Calculated properties

- TaIr in I41/amd, (110) surface, 9.6 Å film: HSE06 (remark: doubtful: it includes the strain energy of another functional's geometry) surface energy 3.0 J/m2
- Br₂LiRb in Immm, (100) surface plane, 8.5 Å thin film: r2SCAN+D3(BJ) surface energy 0.3 J/m2
- MgNi5P2 in Immm, (010) surface, 6.4 Å film: SevenNet-0 (machine-learned potential) surface energy 1.5 J/m2
- BaIn₅Rh₂ in Immm, (010) surface plane, 19.5 Å thin film: r2SCAN surface energy 0.9 J/m2
- CGeSi₈ in R3m, (112̄0) surface plane, 7.4 Å thin film: r2SCAN (remark: doubtful: it includes the strain energy of another functional's geometry) surface energy 1.2 J/m2
- HfTa2MoC3 in R3m, (11-20) surface, 6.2 Å film: r2SCAN surface energy 3.4 J/m2
- CuRhScSi₂ in I4̄m2, (100) surface plane, 5.7 Å thin film: HSE06 (remark: doubtful: it includes the strain energy of another functional's geometry) surface energy 1.9 J/m2
- YbNi2B2C in I4/mmm, (100) surface, 3.5 Å film: MS0 (remark: doubtful: it includes the strain energy of another functional's geometry) surface energy 2.0 J/m2
- MnNiN2 in I-42d, (110) surface, 6.0 Å film: MACE-MPA-0 (machine-learned potential) surface energy 0.7 J/m2
- AgCd₂GaO₄ in I4̄2m, (100) surface plane, 5.1 Å thin film: PBEsol surface energy 1.2 J/m2
- La4Ga2Al in R-3m, (10-11) surface, 8.8 Å film: r2SCAN+D3(BJ) surface energy 1.0 J/m2
- In₂MoO₈Te in Cmmm, (100) surface plane, 10.1 Å thin film: PBEsol surface energy 1.4 J/m2
- NbSi₆W₂ in I4/mmm, (110) surface plane, 4.5 Å thin film: PBEsol surface energy 2.4 J/m2
- Ag₂CaIn in Fm3̄m, (110) surface plane, 9.8 Å thin film: HSE06 (remark: doubtful: it includes the strain energy of another functional's geometry) surface energy 0.7 J/m2
- Ge₆Ti₂V in C222, (001) surface plane, 6.7 Å thin film: PET-OMat-S (machine-learned potential) surface energy 1.2 J/m2
- HLiNd₂O₃ in Immm, (010) surface plane, 3.6 Å thin film: PET-OMat-S (machine-learned potential) surface energy 0.8 J/m2
- Au₃CaY₂ in P4/mmm, (101) surface plane, 10.1 Å thin film: PBEsol surface energy 1.2 J/m2
- AlIrNiZr in F4̄3m, (110) surface plane, 4.4 Å thin film: PET-OMat-S (machine-learned potential) surface energy 1.4 J/m2
- Ge₂MgSrZn₂ in P3̄m1, (112̄0) surface plane, 4.3 Å thin film: GAM (remark: doubtful: it includes the strain energy of another functional's geometry) surface energy 0.5 J/m2
- Mg₄PtSi₂ in R3̄m, (112̄0) surface plane, 11.0 Å thin film: optB88-vdW (remark: doubtful: it includes the strain energy of another functional's geometry) surface energy 1.1 J/m2
- Ag₇Cu in Cmmm, (100) surface plane, 19.4 Å thin film: PBEsol surface energy 1.2 J/m2
- GaGeV₄ in P4/mmm, (101) surface plane, 11.7 Å thin film: PET-OMat-S (machine-learned potential) surface energy 2.3 J/m2
- In₅Sr in P6/mmm, (112̄0) surface plane, 10.3 Å thin film: r2SCAN surface energy 0.5 J/m2
- InBSb2 in P3m1, (11-20) surface, 6.1 Å film: r2SCAN+D3(BJ) (remark: doubtful: it includes the strain energy of another functional's geometry) surface energy 0.2 J/m2
- Al₂GeLa₈ in C2/m, (100) surface plane, 8.8 Å thin film: HSE06 (remark: doubtful: it includes the strain energy of another functional's geometry) surface energy 0.9 J/m2
- BaO₆Sc₂Sr₂ in I4/mmm, (101) surface plane, 4.0 Å thin film: SevenNet-l3i5 (machine-learned potential) surface energy 0.6 J/m2
- AgAuIn₄ in P4/mmm, (101) surface plane, 15.1 Å thin film: PET-MAD-S 1.6 (machine-learned potential) surface energy 0.6 J/m2
- Al₃As₄Ga₂Sb in Imm2, (010) surface plane, 8.2 Å thin film: PBEsol surface energy 0.7 J/m2
- P₂Ru₃Ti in Pmc2₁, (010) surface plane, 6.8 Å thin film: HSE06 (remark: doubtful: it includes the strain energy of another functional's geometry) surface energy 2.5 J/m2
- SrRhPdP2 in I-4m2, (100) surface, 8.3 Å film: HSE06 (remark: doubtful: it includes the strain energy of another functional's geometry) surface energy 0.8 J/m2
- F₆PbZn in R3̄, (101̄0) surface plane, 4.6 Å thin film: r2SCAN (remark: doubtful: it includes the strain energy of another functional's geometry) surface energy 0.6 J/m2
- RbTlCdSe2 in C2/m, (010) surface, 6.6 Å film: PET-OMat-S+D3(BJ) (machine-learned potential) surface energy 0.4 J/m2